ordered HgTe0.75S0.25 in #215, substitutional P impurity at the Te site, 1 out of 12 by DFT (PBEsol) => substitution energy 0.83 eV
CuPt-type In0.5Ga0.5As, substitutional Pb impurity at the In site, 1 out of 7 by DFT (r2SCAN) (remark: doubtful) => substitution energy 1.53 eV
NbMoB4 in P6/mmm, Ta substituting for Nb, 1 in 4 by DFT (PBEsol) => substitution energy 0.23 eV
double perovskite Ba2ScNbO6 in Fm-3m, K substituting for Ba, 1 in 6 by DFT-LDA => substitution energy 4.39 eV
pyrite-type HAlO2, substitutional F impurity at the O site, 1 out of 16 by DFT (PBEsol) => substitution energy 3.47 eV
In2Te3 in #166, substitutional As impurity at the Te site (6-fold site), 1 out of 21 by PET-MAD-S 1.6 (machine-learned potential) (remark: doubtful: it includes the strain energy of another functional's geometry) => substitution energy 1.17 eV
TlGaSeTe in #187, substitutional Sb impurity at the Te site, 1 out of 8 by PET-OMat-S+D3(BJ) (machine-learned potential) => substitution energy 1.10 eV
ordered GaTe0.25S0.25Se0.5 in #156, substitutional I impurity at the S site, 1 out of 4 by r2SCAN+D3(BJ)-ATM (remark: doubtful: it includes the strain energy of another functional's geometry) => substitution energy 1.59 eV
A15 Nb3Ge in #223, substitutional As impurity at the Ge site, 1 out of 8 by optB86b-vdW (remark: doubtful: it includes the strain energy of another functional's geometry) => substitution energy -0.26 eV
ordered LiBr0.75Cl0.25 in #221, substitutional Te impurity at the Br site, 1 out of 12 by DFT (PBE) => substitution energy 3.15 eV
kesterite-type Cu2ZnSnSe4, substitutional Al impurity at the Sn site, 1 out of 4 by optB88-vdW (remark: doubtful: it includes the strain energy of another functional's geometry) => substitution energy -1.38 eV
Bi4Sb2STe8 in #2, substitutional Sn impurity at the Bi site (next to 2 S and 4 Te), 1 out of 8 by r2SCAN+rVV10 => substitution energy 0.28 eV
InAl2P2As in #156, substitutional O impurity at the P site (next to 1 Al and 3 In), 1 out of 8 by MACE-MPA-0 (machine-learned potential) => substitution energy -1.93 eV
rhombohedral Cr2S3, substitutional Br impurity at the S site, 1 out of 18 by DFT (PBEsol) => substitution energy 0.59 eV
ordered PbSn2Se1.5Te1.5 in #10, substitutional Bi impurity at the Sn site (site 2 of 2), 1 out of 8 by DFT (r2SCAN) (remark: doubtful: the cells may differ in a second way, such as a distortion that only some of them made, so their differences needn't come from the stated change) => substitution energy 0.69 eV
layered hexagonal AlN in #194, substitutional O impurity at the N site, 1 out of 24 by vdW-DF2 (remark: doubtful: it includes the strain energy of another functional's geometry) => substitution energy 0.42 eV
ordered In0.5Al0.5P in #115, substitutional Sn impurity at the Al site, 1 out of 8 by MACE-MPA-0 (machine-learned potential) => substitution energy 1.37 eV
LaYNb2O8 in #5, substitutional Ta impurity at the Nb site (site 2 of 2), 1 out of 4 by MACE-MPA-0 (machine-learned potential) => substitution energy -0.91 eV
fcc In, Sb at a substitutional site, 1 out of 27 by PET-OMat-S (machine-learned potential) => substitution energy -0.11 eV
La3Y in #194, substitutional Ca impurity at the Y site, 1 out of 6 by DFT (PBE) => substitution energy 0.12 eV
ZrSSe in C2/m, Br substituting for S, 1 in 12 by PET-MAD-S 1.6+D3(BJ) (machine-learned potential) => substitution energy -0.41 eV
In5AlN6 in #156, substitutional S impurity at the N site (site 6 of 6), 1 out of 18 by SevenNet-0 (machine-learned potential) => substitution energy -0.28 eV
WSiC2 in #186, substitutional Ga impurity at the Si site, 1 out of 8 by DFT (r2SCAN) => substitution energy 0.94 eV
C in #166, As at a substitutional site, +0.5% biaxial strain in the (111) plane, 1/32 doping by DFT (PBE) (remark: doubtful: it includes the strain energy of another functional's geometry) => substitution energy 9.93 eV
InAl2N3 in #156, substitutional Ge impurity at the Al site (site 1 of 4), 1 out of 12 by DFT (PBEsol) => substitution energy 2.93 eV
spinel CdCr2O4 in Fd-3m, Ga substituting for Cd, 1 in 4 by DFT (r2SCAN) => substitution energy 0.14 eV
GeSi3 in P-4m2, As substituting for Ge, 1 in 8 by MACE-MPA-0 (machine-learned potential) => substitution energy 0.14 eV
Cd3Hg3Se2Te4 in P1, Sb substituting for Se (site 1 of 2), 1 in 4 by DFT (PBEsol) => substitution energy 1.55 eV
MgZnO2 in R-3m, Cl substituting for O, under +2.4% of biaxial strain in the (0001) plane ({111} on the underlying cubic axes), 1 in 14 by SevenNet-l3i5 (machine-learned potential) => substitution energy 4.00 eV
ordered Sn0.25Si0.25Ge0.5 in #115, substitutional P impurity at the Ge site, 1 out of 16 by DFT (PBEsol) => substitution energy 0.28 eV
ordered In0.8Al0.2Sb in #8, substitutional Ge impurity at the In site (site 1 of 4), 1 out of 12 by DFT (r2SCAN) (remark: doubtful) => substitution energy 1.18 eV
SrMgCuSb2 in #156, substitutional Te impurity at the Sb site (next to 1 Cu and 3 Mg), 1 out of 12 by DFT (PBE) (remark: doubtful: it includes the strain energy of another functional's geometry) => substitution energy -1.41 eV